formula  case  functional  remark  result
trimethylsilylated α-cristobalite SiO2(101) with 2.4 OSiMe3 and 2.4 OH per nm²  etch step (*O)Si(CH3)3 + COF2(g) → (*O)SiF(CH3)2 + CH3(COF)(g) (COF2 replacing CH3), simulation cell with a 1.63 nm² cross-section parallel to the surface  transition-state theory on ωB97M-V//r2SCAN+rVV10 with a CCSD(T) cluster correction  r2SCAN+rVV10 missed its lab check on barriers; the saddle may be that of another motion  log10 of the rate of crossing the barrier in s⁻¹ (from the gas at 1 Torr, per free site, 25 °C) -26.4; log10 of the rate of crossing the barrier in s⁻¹ (from the gas at 1 Torr, per free site, 250 °C) -15.0; log10 of the rate of crossing the barrier in s⁻¹ (from the gas at 1 Torr, per free site, 600 °C) -8.7; log10 of the rate constant of crossing the barrier in s⁻¹ (from the adsorbed state, 25 °C) -21.1; log10 of the rate constant of crossing the barrier in s⁻¹ (from the adsorbed state, 250 °C) -7.5; log10 of the rate constant of crossing the barrier in s⁻¹ (from the adsorbed state, 600 °C) -0.3
Si(100)-(2×1) with one OH and one H per dimer, all OH on the same side of the dimer row  reaction O-H* + MoO2Cl2 → O-MoO2Cl* + HCl (first ligand exchange), cell cross-section 1.18 nm² parallel to the surface  transition-state theory on HSE06-D3(BJ)//r2SCAN+rVV10  r2SCAN+rVV10 missed its lab check on barriers  log10 of the rate of crossing the barrier in s⁻¹ (from the gas at 1 Torr, per free site, 200 °C) 3.7; log10 of the rate of crossing the barrier in s⁻¹ (from the gas at 1 Torr, per free site, 300 °C) 3.1; log10 of the rate of crossing the barrier in s⁻¹ (from the gas at 1 Torr, per free site, 400 °C) 2.7; log10 of the rate constant of crossing the barrier in s⁻¹ (from the adsorbed state, 100 °C) 4.4; log10 of the rate constant of crossing the barrier in s⁻¹ (from the adsorbed state, 200 °C) 6.2; log10 of the rate constant of crossing the barrier in s⁻¹ (from the adsorbed state, 300 °C) 7.4